Within AM05, rock-salt TiN (Fm3̄m, #225) is found to have an average DOS within approximately ±0.2 eV of the Fermi level of 0.395 states/eV per atom and a mean Fermi speed of 7.470 10⁵ m/s.

Within DFT-r2SCAN, the (110) surface of HfTi2N3 (I4/mmm) (8.7 Å film) is found to have an average DOS within approximately ±0.2 eV of the Fermi level of 0.463 states/eV per atom.

Within DFT-PBEsol, a (001) surface slab of TiSi₂ (thickness: approx. 11 Å) is found to have an average DOS within approximately ±0.2 eV of the Fermi level of 0.557 states/eV per atom.

Within WC, the (001) surface of MnP-type CrP (Pnma, #62) (film thickness 11.8 Å) (remark: doubtful) is found to have an average DOS within approximately ±0.2 eV of the Fermi level of 1.008 states/eV per atom.

Within DFT-PBEsol, the (100) surface of B19 TiPt (Pmma) (13.7 Å film) is found to have an average DOS within approximately ±0.2 eV of the Fermi level of 0.978 states/eV per atom.

Within DFT (LDA), the (311) surface of Cu (Fm-3m) (12.8 Å film) is found to have an average DOS within approximately ±0.2 eV of the Fermi level of 0.286 states/eV per atom.

The (111) surface of NiSi2 (Fm-3m) (6.2 Å film) was studied in DFT-PBE, where its average DOS within approximately ±0.2 eV of the Fermi level equals 0.438 states/eV per atom.

The (112̄0) surface of Ge₂Si₃C₃Sn₂ (R3m, #160) (film thickness 5.4 Å) was studied in DFT-PBE, where its average DOS within approximately ±0.2 eV of the Fermi level equals 0.471 states/eV per atom.

Within DFT-PBEsol, the (010) surface of Rh₂Sn (Pnma, #62) (film thickness 4.2 Å) is found to have an average DOS within approximately ±0.2 eV of the Fermi level of 1.071 states/eV per atom.

The (100) surface of RhTe₂ (Pnnm, #58) (film thickness 8.1 Å) was studied in DFT-PBEsol, where its average DOS within approximately ±0.2 eV of the Fermi level equals 0.639 states/eV per atom.

WC-type NbN (P-6m2) was studied in DFT-PBE, where its average DOS within approximately ±0.2 eV of the Fermi level equals 0.118 states/eV per atom.

The (110) surface of CuAu-type NiPt (film thickness 15.4 Å) was studied in DFT-PBEsol, where its average DOS within approximately ±0.2 eV of the Fermi level equals 1.579 states/eV per atom, its spin polarization near the Fermi level equals -54.39 % and its maximum local spin moment equals 0.832 μ_B.